First-principles data

r2SCAN meta-GGA predicts that an O vacancy with Mg in place of Hf beside it near the interface of amorphous HfO2 on amorphous SiO2 (1.2 Å into the amorphous HfO2 from interface 1) (remark: one site in one model; shallow levels aren't counted; a nearby site is lower; a lower state of another sort isn't counted) has a stable charge state at the VBM of amorphous HfO2 of 0.00 e and a q(E_F = E_CBM), a-HfO2 of -2 e.